Calculated properties

crystal, space group, method, result
Ba2Co(BO3)2, C2/m, r2SCAN+U, mean phonon frequency ⟨ω⟩ for Ba atoms 109 cm-1; mean phonon frequency ⟨ω⟩ for Co atoms 187 cm-1; mean phonon frequency ⟨ω⟩ for B atoms 880 cm-1; mean phonon frequency ⟨ω⟩ for O atoms 448 cm-1
yttrium platinum borocarbide (YPt2B2C), I4/mmm, r²SCAN, mean phonon frequency ⟨ω⟩ for Y atoms 118 cm-1; mean phonon frequency ⟨ω⟩ for Pt atoms 129 cm-1; mean phonon frequency ⟨ω⟩ for B atoms 518 cm-1; mean phonon frequency ⟨ω⟩ for C atoms 585 cm-1
Ca2LaInTe4, P2/m, r2SCAN+rVV10, mean phonon frequency ⟨ω⟩ for Ca atoms 152 cm-1; mean phonon frequency ⟨ω⟩ for La atoms 97 cm-1; mean phonon frequency ⟨ω⟩ for In atoms 70 cm-1; mean phonon frequency ⟨ω⟩ for Te atoms 87 cm-1
MnPt2, I4_1/amd, r²SCAN, mean phonon frequency ⟨ω⟩ for Mn atoms 189 cm-1; mean phonon frequency ⟨ω⟩ for Pt atoms 120 cm-1
Ca3Ni2O7, Cmc2_1, r2SCAN+U, mean phonon frequency ⟨ω⟩ for Ca atoms 216 cm-1; mean phonon frequency ⟨ω⟩ for Ni atoms 302 cm-1; mean phonon frequency ⟨ω⟩ for O atoms 381 cm-1
Ca3GaP3, Cmce, r²SCAN, mean phonon frequency ⟨ω⟩ for Ca atoms 165 cm-1; mean phonon frequency ⟨ω⟩ for Ga atoms 178 cm-1; mean phonon frequency ⟨ω⟩ for P atoms 231 cm-1
Hf6CoBi2, P-62m, r²SCAN, mean phonon frequency ⟨ω⟩ for Hf atoms 109 cm-1; mean phonon frequency ⟨ω⟩ for Co atoms 165 cm-1; mean phonon frequency ⟨ω⟩ for Bi atoms 111 cm-1
Sr3YRhO6, R-3c, r²SCAN, mean phonon frequency ⟨ω⟩ for Sr atoms 144 cm-1; mean phonon frequency ⟨ω⟩ for Y atoms 212 cm-1; mean phonon frequency ⟨ω⟩ for Rh atoms 250 cm-1; mean phonon frequency ⟨ω⟩ for O atoms 386 cm-1
BaV(PO4)2, C2/m, r2SCAN+U, mean phonon frequency ⟨ω⟩ for Ba atoms 88 cm-1; mean phonon frequency ⟨ω⟩ for V atoms 334 cm-1; mean phonon frequency ⟨ω⟩ for P atoms 633 cm-1; mean phonon frequency ⟨ω⟩ for O atoms 504 cm-1
NiTe, R-3m, r2SCAN+rVV10, mean phonon frequency ⟨ω⟩ for Ni atoms 190 cm-1; mean phonon frequency ⟨ω⟩ for Te atoms 120 cm-1
beryllium diphosphide (BeP2), C2/c, r²SCAN, mean phonon frequency ⟨ω⟩ for Be atoms 540 cm-1; mean phonon frequency ⟨ω⟩ for P atoms 329 cm-1
Ba4Mn3TiO12, R-3m, r2SCAN+U, mean phonon frequency ⟨ω⟩ for Ba atoms 110 cm-1; mean phonon frequency ⟨ω⟩ for Mn atoms 335 cm-1; mean phonon frequency ⟨ω⟩ for Ti atoms 277 cm-1; mean phonon frequency ⟨ω⟩ for O atoms 410 cm-1
Ac6OsO12, R-3, r²SCAN, mean phonon frequency ⟨ω⟩ for Ac atoms 106 cm-1; mean phonon frequency ⟨ω⟩ for Os atoms 182 cm-1; mean phonon frequency ⟨ω⟩ for O atoms 356 cm-1
ZnAl4As4Se, R3m, r²SCAN, mean phonon frequency ⟨ω⟩ for Zn atoms 141 cm-1; mean phonon frequency ⟨ω⟩ for Al atoms 304 cm-1; mean phonon frequency ⟨ω⟩ for As atoms 178 cm-1; mean phonon frequency ⟨ω⟩ for Se atoms 157 cm-1
barium oxychloride (Ba4OCl6), P6_3mc, r2SCAN+rVV10, mean phonon frequency ⟨ω⟩ for Ba atoms 92 cm-1; mean phonon frequency ⟨ω⟩ for O atoms 322 cm-1; mean phonon frequency ⟨ω⟩ for Cl atoms 139 cm-1
CeB2O4Cl, P-1, r2SCAN+U, mean phonon frequency ⟨ω⟩ for Ce atoms 123 cm-1; mean phonon frequency ⟨ω⟩ for B atoms 907 cm-1; mean phonon frequency ⟨ω⟩ for O atoms 533 cm-1; mean phonon frequency ⟨ω⟩ for Cl atoms 154 cm-1
Ba2RuOF6, Cc, r²SCAN, mean phonon frequency ⟨ω⟩ for Ba atoms 98 cm-1; mean phonon frequency ⟨ω⟩ for Ru atoms 269 cm-1; mean phonon frequency ⟨ω⟩ for O atoms 484 cm-1; mean phonon frequency ⟨ω⟩ for F atoms 261 cm-1
Zn2(BO3)(OH), P2_1, r²SCAN, mean phonon frequency ⟨ω⟩ for Zn atoms 187 cm-1; mean phonon frequency ⟨ω⟩ for H atoms 1702 cm-1; mean phonon frequency ⟨ω⟩ for B atoms 903 cm-1; mean phonon frequency ⟨ω⟩ for O atoms 488 cm-1
Ni5O6, C2/m, r2SCAN+U, mean phonon frequency ⟨ω⟩ for Ni atoms 255 cm-1; mean phonon frequency ⟨ω⟩ for O atoms 439 cm-1
LaRhO3, Pnma, r²SCAN, mean phonon frequency ⟨ω⟩ for La atoms 133 cm-1; mean phonon frequency ⟨ω⟩ for Rh atoms 231 cm-1; mean phonon frequency ⟨ω⟩ for O atoms 407 cm-1
strontium dicarbide-II, -, r²SCAN, mean phonon frequency ⟨ω⟩ for Sr atoms 118 cm-1; mean phonon frequency ⟨ω⟩ for C atoms 513 cm-1
NaInBr4, P2_12_12_1, r2SCAN+rVV10, mean phonon frequency ⟨ω⟩ for Na atoms 114 cm-1; mean phonon frequency ⟨ω⟩ for In atoms 131 cm-1; mean phonon frequency ⟨ω⟩ for Br atoms 97 cm-1
Ca2CuF6, Cmce, r²SCAN, mean phonon frequency ⟨ω⟩ for Ca atoms 229 cm-1; mean phonon frequency ⟨ω⟩ for Cu atoms 217 cm-1; mean phonon frequency ⟨ω⟩ for F atoms 284 cm-1
BaFe(SO4)2, P-1, r2SCAN+U, mean phonon frequency ⟨ω⟩ for Ba atoms 91 cm-1; mean phonon frequency ⟨ω⟩ for Fe atoms 198 cm-1; mean phonon frequency ⟨ω⟩ for S atoms 686 cm-1; mean phonon frequency ⟨ω⟩ for O atoms 501 cm-1